DFT results

beta-trisilicon tetranitride, oxygen-aluminum pair (O(i)–Al(Si))
functional: hybrid DFT (HSE06)
remark: the host may rearrange around Al_Si–O_i(-3); the host may rearrange around O_i(-2)
binding energy of the complex for n-type limit, E_F = E_c (positive if bound): -0.62 eV

PrTeCl (001) surface [P4/nmm, No. 129], Te termination above Pr, from the bulk band edges
functional: hybrid DFT (HSE06)
remark: 4f levels left out
E_vac − E_CBM: 5.00 eV